Q: What does r2SCAN+rVV10 give for LiHfS2 (R-3m, No. 166)?
A: The ΔEf is -1.71 eV atom⁻¹.

Q: What does r2SCAN+rVV10 give for IrPtP (F-43m, No. 216)?
A: The ΔEf is -0.34 eV atom⁻¹.

Q: What does a calculation of effective masses (r2SCAN on HSE06's structure, without spin-orbit coupling) give for YAgO2 (P6_3/mmc, No. 194)?
A: The smallest principal effective mass of holes is 2.24 m_0, the highest hole effective mass in any crystal direction is 6.16 m_0, the energy separation between the highest and second-highest valence bands at the VBM k-point is 0.24 eV, the closest approach in energy of the next band to the lowest conduction band in the vicinity of the CBM is 1.03 eV, the minimum VB1–VB2 splitting over states near the VBM is 0.00 eV and the energy of the lowest opposite-spin conduction state above the conduction band minimum is 0.00 eV.

Task: estimate the r2SCAN+D3 result for Na2BeH4 (Fddd).
Answer: net spin moment 0.00 μ_B/atom

Q: What does DFT (r2SCAN) give for VFeP (Pnma, No. 62)?
A: The net transport spin polarization along the majority-spin direction is 0.0 %, the lowest plasma frequency ωp along any direction is 0.66 eV, the largest principal value of the plasma frequency tensor is 0.78 eV, the ρ0λ is 109.1 10⁻¹⁶ Ω m², the resistivity × electron MFP, best axis is 94.8 10⁻¹⁶ Ω m² and the (ρλ)_max (worst axis) is 124.8 10⁻¹⁶ Ω m².

Q: What does r2SCAN+rVV10, from the Fermi surface give for NiPd2Te6 (P-31m, No. 162)?
A: The ⟨ħω_p⟩ is 4.25 eV.

Task: estimate the linear response in PBEsol result for RhPo2 (Pa-3).
Answer: electron-phonon coupling parameter λel-ph 0.72

Q: What does DFT (r2SCAN) give for HgCdP4 (Pc)?
A: The electronic dielectric constant is 10.14.

Q: What does HSE06+D3 give for Hg3HfCl6 (R-3, No. 148)?
A: The ΔEf is -1.28 eV atom⁻¹.

Q: What does DFT-PBE give for Hf2BrCl (R3m, No. 160) (temperature: 300)?
A: The S (undoped, 300 K, both scattering models in agreement) is 0 uV/K.

Q: What does DFT (r2SCAN) give for Na7Te2F3 (P4/mmm, No. 123)?
A: The mean atomic volume is 19.5 Å^3/atom.

Q: What does DFT (r2SCAN) give for half-Heusler MgPtSb (F-43m)?
A: The second-highest principal plasma energy divided by the highest is 1, the average interband ε2 from 800 to 2500 nm is 9.5, the volume-normalized absorption cross-section of a small spherical particle in water, averaged over λ = 700–1350 nm is 7.5 μm² per μm³ and the volume-normalized absorption cross-section of a small spherical particle in water, averaged over λ = 400–700 nm is 25.6 μm² per μm³.

Task: estimate the r2SCAN+rVV10 result for Ag3I2Cl (Imm2).
Answer: ΔEf -0.36 eV atom⁻¹

Q: What does Boltzmann equation in PET-MAD, on a structure that the potential relaxed and DFT didn't give for Hg2GeS4 (P-42m, No. 111) (temperature: 300)?
A: The fractional contribution of the wave-like channel to κph at room temperature from the BTE using a machine-learning potential (MLP) is 7 %, the relative weight of the four-phonon channel in the scattering of phonons that carry heat, from MLIP-based Boltzmann transport at room temperature is 20 % and the κ-weighted median phonon MFP (MLIP, BTE, 300 K) is 40.8 nm.

Task: estimate the phonons alone in PBEsol, at 300 K result for Li3Cu2P2 (R-3m).
Answer: electron MFP at room temperature 6.8 nm

Task: estimate the PBEsol, Reuss's bound at 300 K result for Y3ZrC2H4 (P-3m1, No. 164).
Answer: PBEsol Reuss bulk modulus KR at room temperature 107 GPa